Computed values

CrMoF6 (R-3)
functional: v2-sregTM
net spin moment: 0.75 Bohr magnetons per atom

H1 I2 Nd1 (R3m, #160)
functional: RS-DDH
remark: not the ground state
net spin moment: 0.75 Bohr magnetons per atom

Cr2 Ge1 N1 (P63/mmc, #194)
functional: hybrid DFT (HSE06)
net spin moment: 1.46 Bohr magnetons per atom

B4 Fe1 Pd3 (Pmm2, #25), ↑↑ spin arrangement
functional: MS-B86bl
net spin moment: 0.22 Bohr magnetons per atom

Mn4 N1 (Pm-3m, #221), -1.6% uniaxial strain parallel to [111]
functional: hybrid DFT (HSE06)
net spin moment: 3.07 Bohr magnetons per atom
lab value: unstrained Mn4 N1 (ε, Pm-3m): saturation moment per atom 0.23 μB (extrapolated to 0 K)

Ce2 S2 Te1 (P-3m1, #164), lattice parameters set to Lu2S2Te values
functional: DFT (PBEsol)
net spin moment: 0.39 Bohr magnetons per atom

Au1 Fe1 Y2 (P4/mmm, #123), +1.5% equibiaxial strain in (001)
functional: DFT (PBEsol)
remark: doubtful
net spin moment: 0.30 Bohr magnetons per atom

Sr2MnNbO6 (I4/m)
functional: AM05
net spin moment: 0.40 Bohr magnetons per atom

Bi1 Ca2 O6 Ru1 (Fm-3m, #225)
functional: hybrid DFT (HSE06)
net spin moment: 0.30 Bohr magnetons per atom

Fe2 Mn1 Ni5 Pt2 (P4mm, #99)
functional: optB88-vdW
net spin moment: 1.18 Bohr magnetons per atom

CrPdNi2 (F222)
functional: DFT (PBEsol)
net spin moment: 0.00 Bohr magnetons per atom

Cu1 Mn1 Pd4 (P-1, #2)
functional: HSE12s
net spin moment: 0.00 Bohr magnetons per atom

La1 O3 V1 (Imma, #74)
functional: DFT (PBEsol)
net spin moment: 0.40 Bohr magnetons per atom

CoPt7 (I4/mmm), +1.6% biaxial strain in the (001) plane
functional: DFT (PBEsol)
net spin moment: 0.45 Bohr magnetons per atom

Au1 Co1 Ni2 Pd4 (P4mm, #99)
functional: DFT (LDA)
net spin moment: 0.57 Bohr magnetons per atom

Co5 Cu1 Ni1 (I4mm, #107)
functional: AM05
net spin moment: 1.22 Bohr magnetons per atom

Co1 Fe3 Ni4 (P4/mmm, #123)
functional: DFT (r2SCAN)
net spin moment: 1.60 Bohr magnetons per atom

La2 Mn1 O6 Zn1 (R-3, #148)
functional: vdW-DF-cx
net spin moment: 0.30 Bohr magnetons per atom

Co2 Y1 Zr1 (P4/mmm, #123)
functional: PBEsol+SOC
remark: doubtful
net spin moment: 0.22 Bohr magnetons per atom

Cr1 Mn3 Ta2 (R-3m, #166), 120° spin configuration
functional: WC
net spin moment: 0.01 Bohr magnetons per atom

Co6 Ta1 W1 (Pmm2, #25), +1% equibiaxial strain in (001)
functional: DFT (r2SCAN)
net spin moment: 0.46 Bohr magnetons per atom

Fe3 Ir1 Pt2 Rh2 (Fmmm, #69)
functional: DFT (PBEsol)
net spin moment: 1.29 Bohr magnetons per atom

Rb3RhO4 (I4/mmm), -3% uniaxial strain along [100], other dimensions held
functional: hybrid DFT (HSE06)
net spin moment: 0.25 Bohr magnetons per atom

ErSeI (Pmmn), +0.5% biaxial strain in the (001) plane
functional: rVV10
remark: not the ground state
net spin moment: 0.97 Bohr magnetons per atom

Fe1 Hf1 Ni6 (P4/mmm, #123), ε = +2% along [001], all other strain components zero
functional: OFR2
net spin moment: 0.61 Bohr magnetons per atom

Os2Co3Ge (P-3m1), on the lattice of Fe2Co3Ge
functional: DFT (PBEsol)
net spin moment: 0.01 Bohr magnetons per atom

Cu3 V1 (Pm-3m, #221)
functional: PBEsol+SOC
net spin moment: 0.75 Bohr magnetons per atom

B2 Ir3 U1 (P6/mmm, #191), +1% uniaxial strain parallel to [0001]
functional: DFT (PBEsol)
net spin moment: 0.31 Bohr magnetons per atom

Fe5 In1 Mn2 (I4/mmm, #139), lattice parameters set to Mn2Fe5Al values
functional: DFT (r2SCAN)
net spin moment: 1.90 Bohr magnetons per atom

BaMnOsO6 (P312), spins parallel
functional: hybrid DFT (HSE06)
net spin moment: 0.11 Bohr magnetons per atom

Fe1 Ni4 Pd1 Pt2 (P-4m2, #115), pressure: 12 GPa
functional: PBEsol+SOC
net spin moment: 0.77 Bohr magnetons per atom

Co4 Fe1 Pt1 (P6/mmm, #191)
functional: hybrid DFT (HSE06)
net spin moment: 1.87 Bohr magnetons per atom